First-principles data

At the DFT (r2SCAN) level, MnFe7Pd6Ni2 [C2] (remark: doubtful: the cell and its end members may not have kept one structure) shows an energy of mixing from Mn4Pd3Ni and Fe4Pd3Ni in the I4/mmm structure of 21.15 meV/atom.